DFT results

According to GGA-PBEsol, a single W adatom on one pseudomorphic layer of Ir grown on Rh(111) (remark: the added element's arrangement is assumed) has a distance to the nearest Ir atom (at its lowest site) of 2.34 Å, a height above the clean surface's outermost atom (at its lowest site) of 1.77 Å, a Bader charge (at its lowest site) of 0.81 e, a magnitude of its Hirshfeld spin moment (at its lowest site) of 0.00 μB and an energy in the hcp hollow less that in the fcc hollow of -0.202 eV.